{"formula": "Bi2Se3", "sg": "R-3c", "xc": "r²SCAN+rVV10", "electron effective mass for density of states calculations [m_0]": 1.2, "effective density of states in the conduction band at 300 K [cm⁻³]": 3.4e+19, "energy separation between the two lowest conduction bands [eV]": 0.46, "mh* [m_0]": 0.28, "valence band DOS mass [m_0]": 0.43, "hole effective density of states (Nv) at 300 K [cm⁻³]": 7.1e+18, "experiment": "Bi2Se3 (R-3m): hole mass 0.125 m_e"}